Computed values

Ti2HfZrRh12 [I4/mmm] | DFT-PBEsol | heat of formation -0.67 eV per atom
triclinic BrClIY [#2] | DFT (r2SCAN) (remark: doubtful) | mh* (harmonic average over directions) 0.872 m_e
cubic CuO3V [#204], +1.6% biaxial strain parallel to (111) | DFT (LDA) | calculated electronic band gap 0.00 eV
tetragonal MoNbRu3V [#99] | MACE-MPA-0 (machine-learned potential) | volume 15.0 Å³ per atom
In2AsPS6 [Pmmm] | hybrid DFT (HSE06) | ρ_calc 3.274 g cm⁻³ | average nearest-neighbor distance ⟨dNN⟩ 2.313 Å | unit-cell edge length a 7.190 Å | b lattice parameter 8.138 Å | length of lattice vector c 9.152 Å
C2Cl6Br5SeTa [Cmc21] | r2SCAN+D3(BJ) (remark: doubtful) | mh* (harmonic average over directions) 3.689 m_e
rhombohedral LaO6Pb2Ta [#148] | DFT-PBEsol | volume 15.3 Å³ per atom
NiAgPt5 [R3m] | PET-OMat-S (machine-learned potential) | elastic stiffness coefficient c44 38.50 GPa | isotropic Poisson ratio (VRH) 0.382 | longitudinal acoustic velocity (polycrystalline average) 3.915 km s⁻¹ | speed of sound (shear waves, polycrystal) 1.712 km s⁻¹ | ΘD (elastic) 232.1 K
orthorhombic CuPtRhTi [#47], at 1.5 GPa | HISS | volume 13.5 Å³ per atom
monoclinic AgF6Rb2Tl [#12], uniaxial strain ε = +1% along [100] | DFT-PBEsol (remark: doubtful) | mh* (harmonic average over directions) 1.633 m_e
monoclinic Au5Cr [#12] | PBEsol+DMFT | largest screened d-shell local moment in the paramagnetic phase 4.421 μ_B | largest instantaneous d-shell moment m_inst 4.491 μ_B
tetragonal Cs3Se4Ta [#121] | MACE-MPA-0 (machine-learned potential) (remark: without LO-TO splitting) | top zone-centre optical mode 265 cm⁻¹
Ru2AgCu3 [Amm2], +3% uniaxial strain along [001] | DFT-PBEsol | average DOS within approximately ±0.2 eV of the Fermi level 1.122 states/eV per atom | energy relative to the unstrained structure 5.201 meV/atom | uniaxial stress (+ tensile, − compressive) 3.921 GPa
tetragonal Ca2Mg2Se5Sn [#107] | MACE-MPA-0 (machine-learned potential) (remark: without LO-TO splitting) | top zone-centre optical mode 234 cm⁻¹
tetragonal GaPd6W [#123], -1% biaxial strain parallel to (100) | TM | calculated electronic band gap 0.00 eV
Ni3Cu [I4/mmm] | hybrid DFT (HSE06) (remark: doubtful: the run may have ended in a false, metastable or unconverged electronic or spin state) | average DOS within approximately ±0.2 eV of the Fermi level 0.436 states/eV per atom | spin polarization near EF -51.73 % | largest local spin magnetic moment μ_spin 0.856 μ_B
cubic Ba2InO6W [#225] | DFT-PBEsol | bulk modulus K 160 GPa
cubic P4Se8Si [#216] | DFT (r2SCAN) | effective mass of electrons 0.21 m_e
orthorhombic ordered LaRhSi0.5Ge0.5N [#74] | DFT (r2SCAN) | unit-cell edge length a 5.664 Å | b lattice parameter 5.678 Å | length of lattice vector c 16.79 Å | ρ_calc 7.535 g cm⁻³ | average nearest-neighbor distance ⟨dNN⟩ 2.103 Å | shortest Si–neighbor distance in the first coordination shell 1.766 Å
Mg2HgS2Te [Cm] | WC | volume 26.4 Å³ per atom
rhombohedral CoPdSi4 [#166] | optB88-vdW | average DOS within approximately ±0.2 eV of the Fermi level 0.185 states/eV per atom
monoclinic Ba2O6SrW [#12], +2.25% (010) biaxial strain, out-of-plane dimension fixed | hybrid DFT (HSE06) | calculated smallest valence-to-conduction band gap at the same k-point 4.374 eV | energy relative to the unstrained structure 11.27 meV/atom | average in-plane normal stress (+ tensile, − compressive) 5.085 GPa
rhombohedral ordered Mg0.25Hg0.75S0.5Se0.5 [#160] | DFT-PBEsol | average DOS within approximately ±0.2 eV of the Fermi level 0.414 states/eV per atom
HfFeBC [P4/nmm] | DFT (LDA) (remark: not the ground state) | average DOS within approximately ±0.2 eV of the Fermi level 0.376 states/eV per atom | spin polarization near EF -37.69 % | largest local spin magnetic moment μ_spin 1.266 μ_B
rhombohedral PdPt3Sc4 [#166] | MACE-MPA-0 (machine-learned potential) | bulk modulus K 126 GPa
TaGe2 [P4/nmm] | optB86b-vdW | average DOS within approximately ±0.2 eV of the Fermi level 0.389 states/eV per atom | total-energy difference E − E_P6222 93.27 meV/atom
trigonal BIn3N8Y4 [#156], at 2.5 GPa | BLYP | calculated electronic band gap 0.30 eV
orthorhombic ordered Hf0.75Zr0.25Se2 [#47] | DFT (r2SCAN) | heat of formation -1.14 eV per atom
orthorhombic CN6O [#62], +2.25% biaxial strain parallel to (001) | DFT (LDA) (remark: doubtful: the differences between the cells may be largely numerical noise or rounding) | effective mass of electrons 3.28 m_e
Sn4SSe2Te [P4/mmm] | MACE-MPA-0 (machine-learned potential) | heat of formation -0.38 eV per atom
rhombohedral Ca2Ga4O9Sr [#155], with the lattice vectors of SrCa2In4O9 | DFT (r2SCAN) (remark: doubtful) | mh* (harmonic average over directions) 2.116 m_e
Cu2ZnSnS3Se [Cc] | optB88-vdW | average DOS within approximately ±0.4 eV of the Fermi level 0.319 states/eV per atom